{"formula": "Rb2O (110) [Fm-3m] on Mg3P2 (110) [Ia-3]", "xc": "r2SCAN+rVV10", "work of separation [J/m²]": 1.29, "shortest distance across [Å]": 1.86, "interface dipole [eV]": -2.66}
{"formula": "YF3 (101) [Pnma] on Ge (111) [Fd-3m]", "xc": "r2SCAN+rVV10", "work of separation [J/m²]": 0.61, "shortest distance across [Å]": 1.89, "interface dipole [eV]": -0.69}
{"formula": "Pnma Na2S5(110) on P-4m2 AlInAs2(112) [zincblende (110)]", "xc": "r2SCAN+rVV10", "work of separation [J/m²]": 0.57, "shortest distance across [Å]": 2.20, "interface dipole [eV]": -1.26}
{"formula": "Pm-3m MgAu(110) on F-43m CdTe(110)", "xc": "r2SCAN+rVV10", "remark": "this method failed a lab check: work of separation", "work of separation [J/m²]": 0.90}
{"formula": "BaNbO3 (110) [Pm-3m] on MgTe2O5 (110) [Pbcn]", "xc": "r2SCAN+rVV10", "remark": "this method failed a lab check: work of separation", "work of separation [J/m²]": 2.28}
{"formula": "Cr2AlC (0001) [P63/mmc] on ZnAs (001) [Pbca]", "xc": "r2SCAN+rVV10", "remark": "this method failed a lab check: work of separation", "work of separation [J/m²]": 2.89}
{"formula": "AgInSe2 (110) [I-42d] on AlInAs2 (100) [P-4m2] [zincblende (110)]", "xc": "r2SCAN+rVV10", "work of separation [J/m²]": 1.36, "shortest distance across [Å]": 2.41, "interface dipole [eV]": -0.04}
{"formula": "Cu3Au (111) on LaAlO3 (10−14) (rhombohedral perovskite structure)", "xc": "r2SCAN+rVV10", "remark": "this method failed a lab check: a work of adhesion's change between two substrates", "work of separation [J/m²]": 1.12, "work of adhesion (at most twice the metal's surface energy) [J/m²]": 1.12, "contact angle [degrees]": 108}